{"formula": "Al4In2P3As3", "sg": "#8", "xc": "r2SCAN+D4", "remark": "doubtful: it includes the strain energy of another functional's geometry", "formation energy [eV/atom]": -0.56}
{"formula": "ZrHf2S4Se2", "sg": "#8", "xc": "PET-OMat-S+D3(BJ) (machine-learned potential)", "formation energy [eV/atom]": -1.57}